K₂In₂BiAs [No. 99]
functional: r²SCAN+rVV10
principal plasma energy ratio ħω_p,mid/ħω_p,max: 1
solar absorptivity of a planar surface: 56 %
daylight transmittance at a film thickness of 10 nm: 38 %
−Re(ε)/Im(ε) at a wavelength of 1550 nm: 0.56
reflectance at 1550 nm: 56 %
reflectance difference between polarizations at 1550 nm: 47 points

InBi₉Sb₂ [No. 164]
functional: r²SCAN+rVV10
principal plasma energy ratio ħω_p,mid/ħω_p,max: 0.94
solar absorptivity of a planar surface: 4 %
daylight transmittance at a film thickness of 10 nm: 25 %
−Re(ε)/Im(ε) at a wavelength of 633 nm: 8.04
reflectance at 633 nm: 96 %
reflectance difference between polarizations at 633 nm: 1 points

Li₁₆Cu₃₂GaGe₃Si₁₂ [No. 107]
functional: r²SCAN
principal plasma energy ratio ħω_p,mid/ħω_p,max: 0.96
solar absorptivity of a planar surface: 33 %
daylight transmittance at a film thickness of 10 nm: 53 %
−Re(ε)/Im(ε) at a wavelength of 633 nm: 0.77
reflectance at 633 nm: 54 %
reflectance difference between polarizations at 633 nm: 2 points

Zr₂CN [No. 227]
functional: r²SCAN
principal plasma energy ratio ħω_p,mid/ħω_p,max: 1
solar absorptivity of a planar surface: 42 %
daylight transmittance at a film thickness of 10 nm: 72 %
−Re(ε)/Im(ε) at a wavelength of 633 nm: 0.45
reflectance at 633 nm: 38 %
reflectance difference between polarizations at 633 nm: 0 points